Calculated properties

GeTiO4 (P63mc), on the lattice of GeSiO4 / r²SCAN / calculated Eg 6.0 eV
trigonal GeBi2Sb2Se7 (P3m1, no. 156) / r²SCAN / calculated Eg 0.3 eV